DFT results

## α-Al2O3 [R-3c, No. 167], diffusion of the F_O-V_O complex, path: the lowest for long-range travel, charge +3
HSE06 results
remark: the pair may not be bound; a rival form or path lies close; not checked against measurements
migration volume (positive if pressure raises the barrier): 2.0 Å³
slope of the migration barrier with tensile biaxial strain in the (001) plane: -81 meV/%
slope of the migration barrier with tensile strain under uniaxial stress along [100] (minimum over orientations): -64 meV/%
slope of the migration barrier with tensile strain under uniaxial stress along [100] (maximum over orientations): 12 meV/%

## hexagonal La2O3 [P-3m1, No. 164], diffusion of the Mg_La-V_La complex, path: the lowest for long-range travel within one plane, charge -4
PBEsol results
remark: the pair may not be bound; a rival form or path lies close; not checked against measurements
migration volume (positive if pressure raises the barrier): 4.8 Å³
slope of the migration barrier with tensile biaxial strain in the (001) plane: 120 meV/%
slope of the migration barrier with tensile strain under uniaxial stress along [100] (minimum over orientations): -4 meV/%
slope of the migration barrier with tensile strain under uniaxial stress along [100] (maximum over orientations): 59 meV/%